DFT results

r2SCAN ΔSCF on r2SCAN+rVV10 geometries predicts that a surface Zn atom (bonded to 3 O, and to S of the adsorbate; 1.1 Å below the adsorbate-free surface's top heavy atom) beside reacted H2S (split into SH (on Zn) and H (on O)) on hydroxylated wurtzite ZnO(0001), with 5.6 bridging OH per nm² (coverage 0.92 per nm²) (remark: its lab check passed, but had no case like this; the slab has an unscreened polarization field; other products may be lower) has a final-state (screening) part of the Zn 2p3/2 shift (relative to the substrate's own line) of -0.05 eV.